Calculated properties

Crystal, System, Functional, Remark, "Integrated IR absorption intensity per cell, summed over both in-plane polarisations [km/mol]"
amorphous SiO2 with 4.1 OH per nm², "band of the Si-O stretch of OH bonded to Si (mixed with the motion of the slab's own bonds; one mode per cell) at the reacting site before the step O-H* + O-SiCl3* → (O)2SiCl2* + HCl (earlier: SiCl4 binds at O-H and loses Cl as HCl), 1.5 nm² cell", PBEsol, "not checked against measurements; one small patch, and a learned potential made the glass; rough, from few k-points", 420